DFT results

We ran PBEsol on Si: silicon with 1 Na added and 3 Si removed, in charge state −1, structure 49fe11 and found that its energy change from the start is -0.73 eV.